First-principles data

Ba4InO [Cmcm]; vdW-DF3-opt2; density: 5.22 g/cm³; energy above competing phases: 58 meV/atom; states at Fermi level: 0.46 per eV per atom